DFT results

r²SCAN predicts that rhenium solute at the Σ9 (114)[1-10] coincidence-site-lattice symmetric tilt boundary in bcc tungsten (substituting on the most compressed W site, one solute atom per 0.85 nm²) (remark: this method missed its lab check) has an impurity segregation energy with respect to the substitutional position in bulk W (negative = attractive) of -0.77 eV.